First-principles data

Calculations on orthorhombic GaAl$_{2}$B$_{2}$P$_{3}$N$_{2}$ [Imm2] with PBEsol (remark: doubtful: the cell and its end members may not have kept one structure) yield an energy relative to the composition-weighted average of GaAl$_{2}$B$_{2}$N$_{5}$ and GaAl$_{2}$B$_{2}$P$_{5}$ in their Imm2 forms of 389.1 meV atom⁻¹.